Compound, Theory, Remark, "E_TS − E_IS, with the adsorbed reactant as initial state [eV]", Energy of the activated complex relative to the reactant in the gas phase [eV]
CH3CH(CH3)OH* dissociation to CH3CH(CH2)OH* + H* at the (111) surface of copper, rev-vdW-DF2, this method missed its lab check, 1.48, 0.94